Compound; Case; Functional; Lowest Wiberg bond order from Ti to the ligand's O; Highest Wiberg bond order from Ti to the ligand's O; Wiberg bond order from Ti to oxo; Lowest Wiberg bond order from Ti to water; Highest Wiberg bond order from Ti to water
[TiO(H3SiO4)2(H2O)3] in aqueous solution; "distorted octahedral, singlet, ligand bound by 2 O, protonated at O ×6; ligand, in any protonation state: silicate"; ωB97M-V/SMD//B3LYP-D4 with no outer waters; 0.68; 0.69; 1.89; 0.10; 0.30